Calculated properties

Calculations on a free pair of neutral cesium atoms (head-on approach along the lowest potential curve found, at the stated c.m. energy) with scalar-relativistic Hartree-Fock (remark: not checked against measurements) yield an internuclear separation at closest approach for E = 1 eV of 3.341 Å, an internuclear separation at closest approach for E = 3 eV of 2.754 Å, an internuclear separation at closest approach for E = 10 eV of 2.249 Å, an internuclear separation at closest approach for E = 30 eV of 1.841 Å, an internuclear separation at closest approach for E = 100 eV of 1.414 Å and an internuclear separation at closest approach for E = 300 eV of 1.062 Å.
With scalar-relativistic r2SCAN, we obtain for a pair of neutral Na and Si atoms in vacuum (head-on approach along the lowest potential curve found, at the stated c.m. energy) (remark: not checked against measurements) an internuclear separation at closest approach for E = 1 eV of 1.890 Å, an internuclear separation at closest approach for E = 3 eV of 1.715 Å, an internuclear separation at closest approach for E = 10 eV of 1.385 Å, an internuclear separation at closest approach for E = 30 eV of 1.059 Å, an internuclear separation at closest approach for E = 100 eV of 0.789 Å and an internuclear separation at closest approach for E = 300 eV of 0.581 Å.
With scalar-relativistic CCSD(T), we obtain for a pair of neutral H and Bi atoms in vacuum (head-on approach along the lowest potential curve found, at the stated c.m. energy) (remark: not checked against measurements; lacks spin-orbit coupling, which matters here) an internuclear separation at closest approach for E = 1 eV of 1.279 Å, an internuclear separation at closest approach for E = 3 eV of 1.194 Å, an internuclear separation at closest approach for E = 10 eV of 1.026 Å, an internuclear separation at closest approach for E = 30 eV of 0.815 Å and an internuclear separation at closest approach for E = 100 eV of 0.574 Å.
With scalar-relativistic PBE0, we obtain for a pair of neutral He and Zn atoms in vacuum (head-on approach along the lowest potential curve found, at the stated c.m. energy) (remark: not checked against measurements) an internuclear separation at closest approach for E = 1000 eV of 0.2253 Å and an internuclear separation at closest approach for E = 3000 eV of 0.126 Å.
With scalar-relativistic PBE0, we obtain for an isolated pair of neutral Ca and Os atoms (lowest electronic state found, head-on collision, by centre-of-mass energy) (remark: not checked against measurements; lacks spin-orbit coupling, which matters here) an internuclear separation at closest approach for E = 1 eV of 1.807 Å, an internuclear separation at closest approach for E = 3 eV of 1.692 Å, an internuclear separation at closest approach for E = 10 eV of 1.507 Å, an internuclear separation at closest approach for E = 30 eV of 1.308 Å and an internuclear separation at closest approach for E = 100 eV of 1.063 Å.
With scalar-relativistic PBE0, we obtain for an isolated pair of neutral Mg and Pd atoms (lowest electronic state found, head-on collision, by centre-of-mass energy) (remark: not checked against measurements) an internuclear separation at closest approach for E = 1000 eV of 0.510 Å and an internuclear separation at closest approach for E = 3000 eV of 0.3405 Å.
With scalar-relativistic ωB97M-V, we obtain for an isolated pair of neutral Ne and Mn atoms (lowest electronic state found, head-on collision, by centre-of-mass energy) (remark: not checked against measurements) an internuclear separation at closest approach for E = 1 eV of 2.002 Å, an internuclear separation at closest approach for E = 3 eV of 1.652 Å, an internuclear separation at closest approach for E = 10 eV of 1.358 Å, an internuclear separation at closest approach for E = 30 eV of 1.101 Å, an internuclear separation at closest approach for E = 100 eV of 0.820 Å and an internuclear separation at closest approach for E = 300 eV of 0.588 Å.
With scalar-relativistic r2SCAN, we obtain for a pair of neutral Rb and Hg atoms in vacuum (head-on approach along the lowest potential curve found, at the stated c.m. energy) (remark: not checked against measurements) an internuclear separation at closest approach for E = 1000 eV of 0.719 Å and an internuclear separation at closest approach for E = 3000 eV of 0.523 Å.
Calculations on an isolated pair of neutral Ag and In atoms (lowest electronic state found, head-on collision, by centre-of-mass energy) with scalar-relativistic PBE0 (remark: not checked against measurements) yield an internuclear separation at closest approach for E = 1000 eV of 0.713 Å and an internuclear separation at closest approach for E = 3000 eV of 0.515 Å.
Calculations on a pair of neutral Ge and Se atoms in vacuum (head-on approach along the lowest potential curve found, at the stated c.m. energy) with scalar-relativistic PBE0 (remark: not checked against measurements) yield an internuclear separation at closest approach for E = 1 eV of 1.644 Å, an internuclear separation at closest approach for E = 3 eV of 1.592 Å, an internuclear separation at closest approach for E = 10 eV of 1.470 Å, an internuclear separation at closest approach for E = 30 eV of 1.285 Å, an internuclear separation at closest approach for E = 100 eV of 1.030 Å and an internuclear separation at closest approach for E = 300 eV of 0.808 Å.
With scalar-relativistic r2SCAN, we obtain for an isolated pair of neutral Mo and Pd atoms (lowest electronic state found, head-on collision, by centre-of-mass energy) (remark: not checked against measurements) an internuclear separation at closest approach for E = 1000 eV of 0.688 Å and an internuclear separation at closest approach for E = 3000 eV of 0.4877 Å.
Calculations on an isolated pair of neutral Li and Hg atoms (lowest electronic state found, head-on collision, by centre-of-mass energy) with scalar-relativistic r2SCAN (remark: not checked against measurements) yield an internuclear separation at closest approach for E = 1000 eV of 0.3615 Å and an internuclear separation at closest approach for E = 3000 eV of 0.2255 Å.
With scalar-relativistic r2SCAN, we obtain for a pair of neutral Be and Nb atoms in vacuum (head-on approach along the lowest potential curve found, at the stated c.m. energy) (remark: not checked against measurements) an internuclear separation at closest approach for E = 1000 eV of 0.3512 Å and an internuclear separation at closest approach for E = 3000 eV of 0.2084 Å.
With scalar-relativistic CCSD(T), we obtain for a pair of neutral Ne and Cd atoms in vacuum (head-on approach along the lowest potential curve found, at the stated c.m. energy) (remark: not checked against measurements) an internuclear separation at closest approach for E = 1000 eV of 0.4926 Å and an internuclear separation at closest approach for E = 3000 eV of 0.3233 Å.
Calculations on an isolated pair of neutral P and Mo atoms (lowest electronic state found, head-on collision, by centre-of-mass energy) with scalar-relativistic LDA (remark: not checked against measurements) yield an internuclear separation at closest approach for E = 1 eV of 1.618 Å, an internuclear separation at closest approach for E = 3 eV of 1.565 Å, an internuclear separation at closest approach for E = 10 eV of 1.443 Å, an internuclear separation at closest approach for E = 30 eV of 1.258 Å, an internuclear separation at closest approach for E = 100 eV of 1.008 Å and an internuclear separation at closest approach for E = 300 eV of 0.770 Å.
Calculations on a pair of neutral Ar and Au atoms in vacuum (head-on approach along the lowest potential curve found, at the stated c.m. energy) with scalar-relativistic PBE0 (remark: not checked against measurements) yield an internuclear separation at closest approach for E = 1000 eV of 0.619 Å and an internuclear separation at closest approach for E = 3000 eV of 0.4352 Å.
Calculations on a pair of neutral F and Se atoms in vacuum (head-on approach along the lowest potential curve found, at the stated c.m. energy) with scalar-relativistic Hartree-Fock (remark: not checked against measurements) yield an internuclear separation at closest approach for E = 1 eV of 1.419 Å, an internuclear separation at closest approach for E = 3 eV of 1.349 Å, an internuclear separation at closest approach for E = 10 eV of 1.213 Å, an internuclear separation at closest approach for E = 30 eV of 1.050 Å, an internuclear separation at closest approach for E = 100 eV of 0.845 Å and an internuclear separation at closest approach for E = 300 eV of 0.638 Å.
Calculations on a pair of neutral F and Cd atoms in vacuum (head-on approach along the lowest potential curve found, at the stated c.m. energy) with scalar-relativistic ωB97M-V (remark: not checked against measurements) yield an internuclear separation at closest approach for E = 1 eV of 1.553 Å, an internuclear separation at closest approach for E = 3 eV of 1.486 Å, an internuclear separation at closest approach for E = 10 eV of 1.347 Å, an internuclear separation at closest approach for E = 30 eV of 1.163 Å, an internuclear separation at closest approach for E = 100 eV of 0.913 Å and an internuclear separation at closest approach for E = 300 eV of 0.687 Å.
Calculations on an isolated pair of neutral Ni and Re atoms (lowest electronic state found, head-on collision, by centre-of-mass energy) with scalar-relativistic MP2 (remark: not checked against measurements; lacks spin-orbit coupling, which matters here; less sure, as one determinant describes the pair poorly; far from CCSD(T), as second order isn't enough) yield an internuclear separation at closest approach for E = 1 eV of 1.749 Å and an internuclear separation at closest approach for E = 3 eV of 1.637 Å.
Calculations on a pair of neutral Y and Pb atoms in vacuum (head-on approach along the lowest potential curve found, at the stated c.m. energy) with scalar-relativistic LDA (remark: not checked against measurements) yield an internuclear separation at closest approach for E = 300 eV of 0.987 Å, an internuclear separation at closest approach for E = 1000 eV of 0.736 Å and an internuclear separation at closest approach for E = 3000 eV of 0.534 Å.
Calculations on an isolated pair of neutral K and V atoms (lowest electronic state found, head-on collision, by centre-of-mass energy) with scalar-relativistic Hartree-Fock (remark: not checked against measurements) yield an internuclear separation at closest approach for E = 3000 eV of 0.3198 Å.
With scalar-relativistic r2SCAN, we obtain for an isolated pair of neutral Lu and W atoms (lowest electronic state found, head-on collision, by centre-of-mass energy) (remark: not checked against measurements; lacks spin-orbit coupling, which matters here) an internuclear separation at closest approach for E = 1 eV of 1.896 Å, an internuclear separation at closest approach for E = 3 eV of 1.800 Å, an internuclear separation at closest approach for E = 10 eV of 1.628 Å, an internuclear separation at closest approach for E = 30 eV of 1.427 Å and an internuclear separation at closest approach for E = 100 eV of 1.186 Å.
Calculations on a pair of neutral Cl and Ir atoms in vacuum (head-on approach along the lowest potential curve found, at the stated c.m. energy) with scalar-relativistic LDA (remark: not checked against measurements) yield an internuclear separation at closest approach for E = 300 eV of 0.829 Å, an internuclear separation at closest approach for E = 1000 eV of 0.597 Å and an internuclear separation at closest approach for E = 3000 eV of 0.4224 Å.
With scalar-relativistic ωB97M-V, we obtain for a pair of neutral Mg and Y atoms in vacuum (head-on approach along the lowest potential curve found, at the stated c.m. energy) (remark: not checked against measurements) an internuclear separation at closest approach for E = 1 eV of 2.539 Å, an internuclear separation at closest approach for E = 3 eV of 2.120 Å, an internuclear separation at closest approach for E = 10 eV of 1.679 Å, an internuclear separation at closest approach for E = 30 eV of 1.338 Å, an internuclear separation at closest approach for E = 100 eV of 0.996 Å and an internuclear separation at closest approach for E = 300 eV of 0.718 Å.
Calculations on a pair of neutral Sc and Zn atoms in vacuum (head-on approach along the lowest potential curve found, at the stated c.m. energy) with scalar-relativistic PBE0 (remark: not checked against measurements) yield an internuclear separation at closest approach for E = 1000 eV of 0.518 Å and an internuclear separation at closest approach for E = 3000 eV of 0.3535 Å.
With scalar-relativistic ωB97M-V, we obtain for a pair of neutral Co and Ge atoms in vacuum (head-on approach along the lowest potential curve found, at the stated c.m. energy) (remark: not checked against measurements) an internuclear separation at closest approach for E = 1000 eV of 0.547 Å and an internuclear separation at closest approach for E = 3000 eV of 0.3864 Å.
Calculations on an isolated pair of neutral N and Hf atoms (lowest electronic state found, head-on collision, by centre-of-mass energy) with scalar-relativistic PBE0 (remark: not checked against measurements; lacks spin-orbit coupling, which matters here) yield an internuclear separation at closest approach for E = 1 eV of 1.329 Å, an internuclear separation at closest approach for E = 3 eV of 1.290 Å, an internuclear separation at closest approach for E = 10 eV of 1.194 Å, an internuclear separation at closest approach for E = 30 eV of 1.047 Å and an internuclear separation at closest approach for E = 100 eV of 0.847 Å.
With scalar-relativistic Hartree-Fock, we obtain for a pair of neutral Te and Ta atoms in vacuum (head-on approach along the lowest potential curve found, at the stated c.m. energy) (remark: not checked against measurements; lacks spin-orbit coupling, which matters here) an internuclear separation at closest approach for E = 1 eV of 2.083 Å, an internuclear separation at closest approach for E = 3 eV of 2.003 Å, an internuclear separation at closest approach for E = 10 eV of 1.818 Å, an internuclear separation at closest approach for E = 30 eV of 1.578 Å and an internuclear separation at closest approach for E = 100 eV of 1.272 Å.
Calculations on an isolated pair of neutral Rb and Bi atoms (lowest electronic state found, head-on collision, by centre-of-mass energy) with scalar-relativistic ωB97M-V (remark: not checked against measurements) yield an internuclear separation at closest approach for E = 300 eV of 0.992 Å, an internuclear separation at closest approach for E = 1000 eV of 0.733 Å and an internuclear separation at closest approach for E = 3000 eV of 0.530 Å.
With scalar-relativistic ωB97M-V, we obtain for a pair of neutral Ne and Zn atoms in vacuum (head-on approach along the lowest potential curve found, at the stated c.m. energy) (remark: not checked against measurements) an internuclear separation at closest approach for E = 1 eV of 1.987 Å, an internuclear separation at closest approach for E = 3 eV of 1.646 Å, an internuclear separation at closest approach for E = 10 eV of 1.336 Å, an internuclear separation at closest approach for E = 30 eV of 1.097 Å, an internuclear separation at closest approach for E = 100 eV of 0.853 Å and an internuclear separation at closest approach for E = 300 eV of 0.623 Å.
Calculations on an isolated pair of neutral B and Au atoms (lowest electronic state found, head-on collision, by centre-of-mass energy) with scalar-relativistic ωB97M-V (remark: not checked against measurements) yield an internuclear separation at closest approach for E = 1000 eV of 0.427 Å and an internuclear separation at closest approach for E = 3000 eV of 0.2794 Å.
Calculations on a pair of neutral Be and N atoms in vacuum (head-on approach along the lowest potential curve found, at the stated c.m. energy) with scalar-relativistic LDA (remark: not checked against measurements) yield an internuclear separation at closest approach for E = 1 eV of 1.079 Å, an internuclear separation at closest approach for E = 3 eV of 1.019 Å, an internuclear separation at closest approach for E = 10 eV of 0.896 Å, an internuclear separation at closest approach for E = 30 eV of 0.721 Å, an internuclear separation at closest approach for E = 100 eV of 0.4693 Å and an internuclear separation at closest approach for E = 300 eV of 0.3038 Å.